Computed values

SrCu2Ga (R-3m)
functional: vdW-DF-cx
DOS within ~0.4 eV of EF: 0.455 states/eV per atom

monoclinic PdNi3Si4 (P2_1/m, #11)
functional: r2SCAN
DOS within ~0.4 eV of EF: 0.287 states/eV per atom

trigonal WTaSeTe3 (P3m1, #156), point defect In_W, on 1 of 4 sublattice sites
functional: rev-vdW-DF2
DOS within ~0.4 eV of EF: 0.674 states/eV per atom

Cu7Zn (P2/m), neutral Cu vacancy (site 3 of 5), 32-atom cell
functional: r2SCAN+rVV10
DOS within ~0.4 eV of EF: 0.295 states/eV per atom

cubic ZnNiCr4Se8 (F-43m, #216)
functional: r2SCAN
DOS within ~0.4 eV of EF: 0.377 states/eV per atom
spin polarisation in the vicinity of the Fermi level: -23.21 %
largest local spin magnetic moment μ_spin: 2.888 Bohr magnetons

hexagonal AcN (P6_3mc, #186), point defect La_Ac, on 1 of 18 sublattice sites
functional: PBEsol
DOS within ~0.4 eV of EF: 0.100 states/eV per atom

ThSc3As4 (Pm-3m), neutral As vacancy (next to 4 Sc and 2 Th), 32-atom cell
functional: PBEsol
DOS within ~0.4 eV of EF: 0.379 states/eV per atom

rhombohedral Ni3SnPbS2 (R-3m, #166)
functional: AM05
remark: doubtful
DOS within ~0.4 eV of EF: 0.482 states/eV per atom

Sn6Ge3Si5 (Cm)
functional: PBE
DOS within ~0.4 eV of EF: 0.111 states/eV per atom

cubic perovskite BaMoO3 (Pm-3m), neutral Ba vacancy, 40-atom cell
functional: LDA
DOS within ~0.4 eV of EF: 0.373 states/eV per atom

tetragonal Pb2GaVO6 (P4/mmm, #123)
functional: PBEsol
DOS within ~0.4 eV of EF: 0.071 states/eV per atom

AuIn4 (I4/mmm), neutral In vacancy (12-fold site), 25-atom cell
functional: r2SCAN
DOS within ~0.4 eV of EF: 0.403 states/eV per atom